Computed values

DFT-HSE06 gives the aluminum-vacancy pair (AlGa–VGa) in ZnGaInO$_4$ (space group P2/m) (Ga and Zn ordered in rows, charge -2, spin 1/2, about Cs symmetry, nucleus: In with 6 O at 2.16 to 2.24 Å, 3.08 Å from the atom with the most spin) (remark: the isotropic part lacks core polarization) an isotropic hyperfine coupling constant a$_{iso}$ for ¹¹⁵In of -15.1 MHz and a b(¹¹⁵In) (A∥ = a + 2b) of -0.67 MHz.
PBEsol on HSE06 geometries predicts that the indium vacancy (VIn) in bixbyite In$_2$O$_3$ (charge +1, spin 1, on the In site with 6 O at a mean 2.19 Å, about C1 symmetry, nucleus: In with 6 O at 2.12 to 2.47 Å, 4.17 Å from the atom with the most spin, mean of 2 alike) (remark: a lower, rearranged state exists; the state is in doubt; the isotropic part lacks core polarization) has an isotropic hyperfine coupling constant a$_{iso}$ for ¹¹⁵In of -18.6 MHz and a b(¹¹⁵In) (A∥ = a + 2b) of 0.41 MHz.